PBEsol predicts that Si: the Si(001) surface with 4 Cl added and 2 Si removed, structure 636f73 has an energy relative to the starting structure of 0.26 eV.